| Formula | Space group | Functional | Imaginary part of the film's refractive index at 365 nm | Film refractive index at 365 nm |
|---|---|---|---|---|
| ZrRuRhAl | P63mc | r2SCAN, with independent particles | 2.72 | 2.75 |